Calculated properties

2H-aluminium nitride, Fe interstitial (Fe_i), charge +1, 3 unpaired electrons, no free-carrier scattering, 1e20 defects/cm³, averaged over directions | HSE06 (partly with r²SCAN force constants) + T-matrix and Boltzmann transport (remark: the same calculation in r2SCAN missed its lab check on dopants that give free carriers; the defect's scattering is probably a little low; leaves out scattering by the defect's spin or reorientation) | LTC at 300 K with a 20 nm boundary MFP: 26.7 W/(m·K) | LTC at 300 K with a 100 nm boundary MFP: 53.2 W/(m·K) | LTC at 300 K with a 1000 nm boundary MFP: 90.4 W/(m·K)
α-Al2O3 (space group R-3c), Cl on O's site, charge +1, no free-carrier scattering, averaged over directions | r²SCAN + T-matrix and Boltzmann transport (remark: this method missed its lab check on dopants that give free carriers; the defect's scattering is probably a little low) | lattice thermal conductivity κ_L (300 K, 1e17 defects/cm³): 39.5 W/(m·K) | κ_ph (T = 300 K, n_def = 1 × 10¹⁸ cm⁻³): 39.4 W/(m·K) | phonon contribution to the thermal conductivity at 300 K with 1 × 10¹⁹ defects per cm³: 38.8 W/(m·K) | lattice thermal conductivity at 300 K for a defect concentration of 1 × 10²⁰ cm⁻³: 34.0 W/(m·K) | lattice thermal conductivity at 300 K for a defect concentration of 1 × 10²¹ cm⁻³: 21.3 W/(m·K)
wurtzite gallium mononitride, Ga-site Na (Na_Ga), charge -2, no free-carrier scattering, averaged over directions | r²SCAN + T-matrix and Boltzmann transport (remark: this method missed its lab check on dopants that give free carriers; the defect's scattering is probably a little low) | lattice thermal conductivity κ_L (300 K, 1e17 defects/cm³): 240 W/(m·K) | κ_ph (T = 300 K, n_def = 1 × 10¹⁸ cm⁻³): 238 W/(m·K) | phonon contribution to the thermal conductivity at 300 K with 1 × 10¹⁹ defects per cm³: 217 W/(m·K) | lattice thermal conductivity at 300 K for a defect concentration of 1 × 10²⁰ cm⁻³: 133 W/(m·K) | lattice thermal conductivity at 300 K for a defect concentration of 1 × 10²¹ cm⁻³: 45.2 W/(m·K)
diamond cubic Si (space group Fd-3m), Ni on Si's site, neutral, 1e20 defects/cm³ | r²SCAN + T-matrix and Boltzmann transport (remark: this method missed its lab check; the change in the bonds probably reaches beyond the atoms calculated; rough, as its electronic state depends on the k-points; rough, as an atom is too loosely held to be harmonic) | LTC at 300 K with a 20 nm boundary MFP: 11.6 W/(m·K) | LTC at 300 K with a 100 nm boundary MFP: 19.7 W/(m·K) | LTC at 300 K with a 1000 nm boundary MFP: 25.7 W/(m·K)